h-BN in P63/mmc, B on N's site, at the measured lattice, charge -1, spin 1/2, about C3v symmetry, nucleus: B with 3 N at 1.46 Å, 2.93 Å from the atom with the most spin, mean of 3 alike | HSE06 hybrid DFT (remark: in a test radical the isotropic part was over 25% off the all-electron value) | isotropic ¹¹B hyperfine coupling a: 0.59 MHz | axial ¹¹B hyperfine coupling b (A∥ = a + 2b): 0.86 MHz